{"compound": "ZnIr3Ru2", "space_group": "No. 123", "method": "PET-OMAD-S (machine-learned potential)", "arithmetic mean of the Voigt and Reuss shear moduli [GPa]": 169.7, "Young's modulus (Voigt–Reuss–Hill average) [GPa]": 423.4, "stiffness matrix element C11 [GPa]": 591.0, "stiffness matrix element C12 [GPa]": 118.0, "stiffness matrix element C13 [GPa]": 178.5, "stiffness matrix element C33 [GPa]": 402.2}
{"compound": "In4Ga4As5Sb3", "space_group": "Amm2", "method": "MACE-MPA-0 (machine-learned potential)", "arithmetic mean of the Voigt and Reuss shear moduli [GPa]": 22.60, "Young's modulus (Voigt–Reuss–Hill average) [GPa]": 58.82, "VRH Poisson's ratio": 0.301, "Vickers hardness predicted by an empirical model [GPa]": 3.412}
{"compound": "AuCa2Sr", "space_group": "No. 62", "method": "PET-MAD-S 1.6 (machine-learned potential)", "arithmetic mean of the Voigt and Reuss shear moduli [GPa]": 7.26, "Young's modulus (Voigt–Reuss–Hill average) [GPa]": 19.71, "VRH Poisson's ratio": 0.358, "isotropic aggregate VP [km s⁻¹]": 2.752, "aggregate shear-wave velocity VS [km s⁻¹]": 1.296, "Debye temperature (elastic) [K]": 132.7}
{"compound": "AuYSrSe3", "space_group": "No. 11", "method": "PET-OMAD-S (machine-learned potential)", "arithmetic mean of the Voigt and Reuss shear moduli [GPa]": 23.49, "Young's modulus (Voigt–Reuss–Hill average) [GPa]": 60.24, "VRH Poisson's ratio": 0.282, "isotropic aggregate VP [km s⁻¹]": 3.392, "aggregate shear-wave velocity VS [km s⁻¹]": 1.869, "Debye temperature (elastic) [K]": 211.8}
{"compound": "AlB2PAs2", "space_group": "No. 44", "method": "PET-OMat-S+D3(BJ) (machine-learned potential)", "arithmetic mean of the Voigt and Reuss shear moduli [GPa]": 82.11, "Young's modulus (Voigt–Reuss–Hill average) [GPa]": 198.7, "VRH Poisson's ratio": 0.210, "Vickers hardness predicted by an empirical model [GPa]": 12.40, "isotropic aggregate VP [km s⁻¹]": 7.408, "aggregate shear-wave velocity VS [km s⁻¹]": 4.490}
{"compound": "InPdMg3", "space_group": "No. 12", "method": "SevenNet-l3i5 (machine-learned potential)", "arithmetic mean of the Voigt and Reuss shear moduli [GPa]": 15.33, "Young's modulus (Voigt–Reuss–Hill average) [GPa]": 41.25, "VRH Poisson's ratio": 0.345, "isotropic aggregate VP [km s⁻¹]": 3.746, "aggregate shear-wave velocity VS [km s⁻¹]": 1.822, "Debye temperature (elastic) [K]": 220.4}
{"compound": "ordered BaSn0.25Si0.75Ge", "space_group": "No. 1", "method": "PET-OMat-S (machine-learned potential)", "arithmetic mean of the Voigt and Reuss shear moduli [GPa]": 24.75, "Young's modulus (Voigt–Reuss–Hill average) [GPa]": 61.90, "maximum zone-centre phonon frequency ω_max of the modelled cell [cm-1]": 324.1, "mixing enthalpy with respect to P2/c BaSiGe and P2/c BaSnGe [meV atom⁻¹]": 7.492, "VRH Poisson's ratio": 0.251, "isotropic aggregate VP [km s⁻¹]": 3.845}
{"compound": "NiAl2O4", "space_group": "Fd-3m", "method": "SevenNet-l3i5 (machine-learned potential)", "arithmetic mean of the Voigt and Reuss shear moduli [GPa]": 43.85, "Young's modulus (Voigt–Reuss–Hill average) [GPa]": 122.7, "stiffness matrix element C11 [GPa]": 235.3, "stiffness matrix element C12 [GPa]": 186.1, "stiffness matrix element C44 [GPa]": 64.61, "VRH Poisson's ratio": 0.399}
{"compound": "Co2FeGe2", "space_group": "No. 51", "method": "MACE-MPA-0 (machine-learned potential)", "arithmetic mean of the Voigt and Reuss shear moduli [GPa]": 57.06, "Young's modulus (Voigt–Reuss–Hill average) [GPa]": 153.6, "VRH Poisson's ratio": 0.346, "isotropic aggregate VP [km s⁻¹]": 5.423, "aggregate shear-wave velocity VS [km s⁻¹]": 2.632, "Debye temperature (elastic) [K]": 375.8}
{"compound": "Pt3NiTi4Ge4", "space_group": "No. 215", "method": "SevenNet-0 (machine-learned potential)", "arithmetic mean of the Voigt and Reuss shear moduli [GPa]": 24.53, "Young's modulus (Voigt–Reuss–Hill average) [GPa]": 69.35, "maximum zone-centre phonon frequency ω_max of the modelled cell [cm-1]": 245.5, "mixing enthalpy with respect to F-43m TiPtGe and F-43m TiNiGe [meV atom⁻¹]": 6.866, "VRH Poisson's ratio": 0.414, "isotropic aggregate VP [km s⁻¹]": 4.301}
{"compound": "In3PAs2", "space_group": "No. 6", "method": "DFT (PBEsol)", "arithmetic mean of the Voigt and Reuss shear moduli [GPa]": 27.67, "Young's modulus (Voigt–Reuss–Hill average) [GPa]": 71.75, "VRH Poisson's ratio": 0.297, "Vickers hardness predicted by an empirical model [GPa]": 4.178}
{"compound": "Ag4Pt", "space_group": "No. 87", "method": "PET-OMat-S (machine-learned potential)", "arithmetic mean of the Voigt and Reuss shear moduli [GPa]": 31.89, "Young's modulus (Voigt–Reuss–Hill average) [GPa]": 87.26, "stiffness matrix element C11 [GPa]": 147.1, "stiffness matrix element C12 [GPa]": 90.17, "stiffness matrix element C13 [GPa]": 95.53, "stiffness matrix element C33 [GPa]": 137.3}
{"compound": "BiSc2SbSe6", "space_group": "No. 8", "method": "r2SCAN+D3(BJ)", "arithmetic mean of the Voigt and Reuss shear moduli [GPa]": 22.55, "Young's modulus (Voigt–Reuss–Hill average) [GPa]": 56.20, "mixing enthalpy with respect to R3m ScBiSe3 and R3m ScSbSe3 [meV atom⁻¹]": -1.532, "VRH Poisson's ratio": 0.246}
{"compound": "AgCu2Zn3", "space_group": "P4/mmm", "method": "SevenNet-l3i5 (machine-learned potential)", "remark": "doubtful: it relaxed to a cell whose proportions differ from the given one's by over 8%", "arithmetic mean of the Voigt and Reuss shear moduli [GPa]": 18.13, "Young's modulus (Voigt–Reuss–Hill average) [GPa]": 51.56, "stiffness matrix element C11 [GPa]": 142.3, "stiffness matrix element C12 [GPa]": 97.27, "stiffness matrix element C13 [GPa]": 101.2, "stiffness matrix element C33 [GPa]": 114.3}
{"compound": "ordered In0.2Al0.8As0.2Sb0.4P0.4", "space_group": "No. 44", "method": "PET-OMat-S (machine-learned potential)", "arithmetic mean of the Voigt and Reuss shear moduli [GPa]": 33.54, "Young's modulus (Voigt–Reuss–Hill average) [GPa]": 84.61, "maximum zone-centre phonon frequency ω_max of the modelled cell [cm-1]": 410.1, "mixing enthalpy with respect to Imm2 InAl4AsSb4 and Imm2 InAl4AsP4 [meV atom⁻¹]": 35.97, "VRH Poisson's ratio": 0.261, "Vickers hardness predicted by an empirical model [GPa]": 5.065}
{"compound": "Cu2GeS2Te", "space_group": "No. 44", "method": "PET-OMat-S (machine-learned potential)", "arithmetic mean of the Voigt and Reuss shear moduli [GPa]": 30.19, "Young's modulus (Voigt–Reuss–Hill average) [GPa]": 78.19, "VRH Poisson's ratio": 0.295, "isotropic aggregate VP [km s⁻¹]": 4.520, "aggregate shear-wave velocity VS [km s⁻¹]": 2.438, "Debye temperature (elastic) [K]": 292.2}
{"compound": "ordered ZnSn0.5Ge0.5WO6", "space_group": "No. 147", "method": "SevenNet-0 (machine-learned potential)", "arithmetic mean of the Voigt and Reuss shear moduli [GPa]": 69.88, "Young's modulus (Voigt–Reuss–Hill average) [GPa]": 184.5, "maximum zone-centre phonon frequency ω_max of the modelled cell [cm-1]": 805.3, "mixing enthalpy with respect to P-31c ZnSnWO6 and P-31c ZnGeWO6 [meV atom⁻¹]": -1.950, "VRH Poisson's ratio": 0.320, "isotropic aggregate VP [km s⁻¹]": 6.003}
{"compound": "Sn6CuAu3Ni2", "space_group": "No. 162", "method": "SevenNet-0 (machine-learned potential)", "arithmetic mean of the Voigt and Reuss shear moduli [GPa]": 20.09, "Young's modulus (Voigt–Reuss–Hill average) [GPa]": 56.03, "stiffness matrix element C11 [GPa]": 110.7, "stiffness matrix element C12 [GPa]": 78.39, "stiffness matrix element C13 [GPa]": 74.05, "stiffness matrix element C33 [GPa]": 124.6}
{"compound": "LiCsTeBr5Cl", "space_group": "No. 1", "method": "SevenNet-l3i5+D3(BJ) (machine-learned potential)", "arithmetic mean of the Voigt and Reuss shear moduli [GPa]": 4.77, "Young's modulus (Voigt–Reuss–Hill average) [GPa]": 12.63, "maximum zone-centre phonon frequency ω_max of the modelled cell [cm-1]": 279.8, "mixing enthalpy with respect to P312 CsLiTeCl6 and P312 CsLiTeBr6 [meV atom⁻¹]": -3.845, "VRH Poisson's ratio": 0.324, "isotropic aggregate VP [km s⁻¹]": 2.281}
{"compound": "Ti2Pt2CoCu3", "space_group": "Pm", "method": "PET-OMat-S (machine-learned potential)", "arithmetic mean of the Voigt and Reuss shear moduli [GPa]": 66.96, "Young's modulus (Voigt–Reuss–Hill average) [GPa]": 178.1, "maximum zone-centre phonon frequency ω_max of the modelled cell [cm-1]": 268.5, "mixing enthalpy with respect to P21/m TiPtCu2 and P21/m TiPtCo2 [meV atom⁻¹]": 12.96, "VRH Poisson's ratio": 0.330, "isotropic aggregate VP [km s⁻¹]": 4.837}
{"compound": "AuRbK2Br2", "space_group": "No. 44", "method": "DFT (PBEsol)", "arithmetic mean of the Voigt and Reuss shear moduli [GPa]": 6.80, "Young's modulus (Voigt–Reuss–Hill average) [GPa]": 17.51, "mixing enthalpy with respect to Immm Rb3AuBr2 and Immm K3AuBr2 [meV atom⁻¹]": 3.059, "VRH Poisson's ratio": 0.288, "isotropic aggregate VP [km s⁻¹]": 2.428, "aggregate shear-wave velocity VS [km s⁻¹]": 1.324}
{"compound": "InRhRuTi", "space_group": "No. 216", "method": "SevenNet-0 (machine-learned potential)", "arithmetic mean of the Voigt and Reuss shear moduli [GPa]": 16.11, "Young's modulus (Voigt–Reuss–Hill average) [GPa]": 46.97, "stiffness matrix element C11 [GPa]": 220.0, "stiffness matrix element C12 [GPa]": 168.8, "stiffness matrix element C44 [GPa]": 11.69, "VRH Poisson's ratio": 0.458}
{"compound": "TlLi2AsSe3S", "space_group": "No. 8", "method": "SevenNet-0 (machine-learned potential)", "remark": "doubtful: it relaxed to a cell whose proportions differ from the given one's by over 8%", "arithmetic mean of the Voigt and Reuss shear moduli [GPa]": 5.55, "Young's modulus (Voigt–Reuss–Hill average) [GPa]": 15.14, "maximum zone-centre phonon frequency ω_max of the modelled cell [cm-1]": 312.8, "mixing enthalpy with respect to I-42m Li2TlAsS4 and I-42m Li2TlAsSe4 [meV atom⁻¹]": 1.264, "VRH Poisson's ratio": 0.363, "isotropic aggregate VP [km s⁻¹]": 2.354}
{"compound": "Ga2Ni2Sc3Lu", "space_group": "No. 107", "method": "SevenNet-0 (machine-learned potential)", "arithmetic mean of the Voigt and Reuss shear moduli [GPa]": 21.51, "Young's modulus (Voigt–Reuss–Hill average) [GPa]": 59.45, "maximum zone-centre phonon frequency ω_max of the modelled cell [cm-1]": 195.3, "mixing enthalpy with respect to P4/mmm Sc2NiGa and P4/mmm Lu2NiGa [meV atom⁻¹]": 4.310, "VRH Poisson's ratio": 0.382, "isotropic aggregate VP [km s⁻¹]": 4.144}
{"compound": "TiTa5Pt2", "space_group": "P-4m2", "method": "PET-OMat-S (machine-learned potential)", "arithmetic mean of the Voigt and Reuss shear moduli [GPa]": 84.71, "Young's modulus (Voigt–Reuss–Hill average) [GPa]": 222.6, "stiffness matrix element C11 [GPa]": 388.6, "stiffness matrix element C12 [GPa]": 105.4, "stiffness matrix element C13 [GPa]": 113.3, "stiffness matrix element C33 [GPa]": 352.6}
{"compound": "AlGa2Ag3S6", "space_group": "No. 82", "method": "PET-OMat-S+D3(BJ) (machine-learned potential)", "arithmetic mean of the Voigt and Reuss shear moduli [GPa]": 18.08, "Young's modulus (Voigt–Reuss–Hill average) [GPa]": 49.89, "stiffness matrix element C11 [GPa]": 89.76, "stiffness matrix element C12 [GPa]": 63.32, "stiffness matrix element C13 [GPa]": 60.90, "stiffness matrix element C33 [GPa]": 75.63}
{"compound": "M'-lutetium orthotantalate", "method": "r2SCAN meta-GGA", "arithmetic mean of the Voigt and Reuss shear moduli [GPa]": 75.91, "Young's modulus (Voigt–Reuss–Hill average) [GPa]": 194.6, "VRH Poisson's ratio": 0.282, "isotropic aggregate VP [km s⁻¹]": 5.072, "aggregate shear-wave velocity VS [km s⁻¹]": 2.795, "Debye temperature (elastic) [K]": 405.5}
{"compound": "InCoIrHf", "space_group": "No. 44", "method": "SevenNet-0 (machine-learned potential)", "arithmetic mean of the Voigt and Reuss shear moduli [GPa]": 20.62, "Young's modulus (Voigt–Reuss–Hill average) [GPa]": 59.51, "VRH Poisson's ratio": 0.443, "isotropic aggregate VP [km s⁻¹]": 3.829, "aggregate shear-wave velocity VS [km s⁻¹]": 1.227, "Debye temperature (elastic) [K]": 163.4}
{"compound": "InGaAlSb3", "space_group": "Amm2", "method": "PET-OMat-S (machine-learned potential)", "arithmetic mean of the Voigt and Reuss shear moduli [GPa]": 15.18, "Young's modulus (Voigt–Reuss–Hill average) [GPa]": 40.43, "VRH Poisson's ratio": 0.332, "isotropic aggregate VP [km s⁻¹]": 3.110, "aggregate shear-wave velocity VS [km s⁻¹]": 1.560, "Debye temperature (elastic) [K]": 176.8}
{"compound": "CuYCd", "space_group": "No. 189", "method": "PET-MAD-S 1.6 (machine-learned potential)", "arithmetic mean of the Voigt and Reuss shear moduli [GPa]": 30.21, "Young's modulus (Voigt–Reuss–Hill average) [GPa]": 78.89, "stiffness matrix element C11 [GPa]": 107.4, "stiffness matrix element C12 [GPa]": 35.38, "stiffness matrix element C13 [GPa]": 61.52, "stiffness matrix element C33 [GPa]": 78.05}
{"compound": "Sc8Si4TeSe3", "space_group": "R-3m", "method": "PET-OMat-S (machine-learned potential)", "arithmetic mean of the Voigt and Reuss shear moduli [GPa]": 40.53, "Young's modulus (Voigt–Reuss–Hill average) [GPa]": 102.2, "stiffness matrix element C11 [GPa]": 116.5, "stiffness matrix element C12 [GPa]": 41.71, "stiffness matrix element C13 [GPa]": 51.61, "stiffness matrix element C33 [GPa]": 119.3}
{"compound": "GdPd4In", "space_group": "F-43m", "method": "SevenNet-0 (machine-learned potential)", "arithmetic mean of the Voigt and Reuss shear moduli [GPa]": 24.87, "Young's modulus (Voigt–Reuss–Hill average) [GPa]": 70.05, "stiffness matrix element C11 [GPa]": 148.2, "stiffness matrix element C12 [GPa]": 117.3, "stiffness matrix element C44 [GPa]": 34.24, "maximum zone-centre phonon frequency ω_max of the modelled cell [cm-1]": 245.1}